Ta3MoW2Al2 in I4mm, #107; LAK (remark: doubtful: it includes the strain energy of another functional's geometry); mixing energy relative to Ta2WAl and Mo2WAl in the P4/mmm structure 15.91 meV atom⁻¹
NbCo4Al in F-43m, #216, Zn dopant on an Al site (Zn_{Al}), substitution level 1/4; r²SCAN; mean density of states in a window of roughly ±0.4 eV centred on EF 0.954 states/eV per atom; electron spin polarization in an energy window around EF -46.50 %; total magnetization of the cell 23.3 μ_B; maximum spin magnetic moment on a single atom 1.735 μ_B
(110) YZn4Ga2 surface in Cmmm, #65, t_film = 7.7 Å; MGGAC; mean density of states in a window of roughly ±0.2 eV centred on EF 0.331 states/eV per atom
AgIn in P2_1/m, #11; GGA-PBEsol; a 3.388 Å; b-axis length 4.516 Å; unit-cell edge length c 5.560 Å; crystal density 9.107 g/cc; mean distance to the closest neighbouring atom 2.823 Å; ∠(a, c) of the conventional cell 107.3 °
(100) Mo2CoNi surface in I4/mmm, #139, t_film = 5.5 Å; r²SCAN; net magnetic moment μ 0.21 Bohr magnetons per atom
(100) Cd4MnS4Se surface in I-4, #82, t_film = 18.3 Å; HSE; maximum spin magnetic moment on a single atom 4.495 μ_B
scandium orthotantalate in Pnc2, #30; DD-RSH-CAM; onset of the high-absorption region (α ≥ 10/μm) 6.604 eV; reflectivity at 589 nm 11.91 %; index of refraction n for 589 nm light 2.054; imaginary part of the refractive index at 589 nm 0.000; index of refraction n for 193 nm light 2.789; imaginary part of the refractive index at 193 nm 0.056
PtNi3 in I4/mmm, (100) surface, 9.0 Å film; r²SCAN; net magnetic moment μ 0.73 Bohr magnetons per atom
Ti5Pd in P4/mmm, (110) surface, 8.2 Å film; HSE; workfunction 3.77 eV
Ni2Sn3, film with its surfaces parallel to the (0001) planes, ~11 Å thick; SOGGA; mean density of states in a window of roughly ±0.2 eV centred on EF 0.637 states/eV per atom
BaLa2O4 in Fd-3m, Rb substituting for Ba, 1 in 4; HSE; theoretical largest Eg near the Fermi energy 4.939 eV; theoretical occupied-unoccupied gap 0.000 eV
MgPbSSe in P-6m2, #187; GGA-PBEsol; θD from elastic constants 241.8 K